Simulation summary

Compound & System & Functional & Remark & Harmonic wavenumber (intensity-weighted mean) [cm-1] \\
\hline
α-cristobalite SiO2(101) with 2.4 OSiMe3 and 2.4 OH per nm² & band of the antisymmetric Si-C stretch of CH3 bonded to Si (mixed with the rock of CH3 bonded to Si; 3 modes per cell), 1.6 nm² cell & rev-vdW-DF2 & such values missed their lab check in r2SCAN+rVV10; one of several forms of this termination; less sure, as it couples to atoms that were held & 679 \\